Simulation summary

When Ca₂Ti₃O₈ in C2/m (at 15 gigapascals) is calculated with vdW-DF-C09, the computed E_g is 2.86 eV.